Calculated properties

ZrPtSSe3 [Pm] / rev-vdW-DF2 / average distance from the Zr site to its 6 nearest neighbors: 2.664 angstrom
ZrPtS2Se2 [Pm, monoclinic] / PBE+D3(BJ) / average distance from the Zr site to its 6 nearest neighbors: 2.616 angstrom
ZrSSe [P21/m, monoclinic] / PBE+D3(BJ) / average distance from the Zr site to its 6 nearest neighbors: 2.618 angstrom
Zr4S3Se3Te2 [Pm] / PBE+D3(BJ) / average distance from the Zr site to its 6 nearest neighbors: 2.690 angstrom
ZrWS2Se2 [Pm, monoclinic] / PBE+D3(BJ) / average distance from the Zr site to its 6 nearest neighbors: 2.617 angstrom
Zr4SSe4Te3 [Pm, monoclinic] / rVV10 / average distance from the Zr site to its 6 nearest neighbors: 2.806 angstrom
TaZrSe4 [P2/m, monoclinic] / r2SCAN+D3(BJ) / average distance from the Zr site to its 6 nearest neighbors: 2.675 angstrom
Zr4S5Se3 [Cm, monoclinic] / PBEsol / average distance from the Zr site to its 6 nearest neighbors: 2.599 angstrom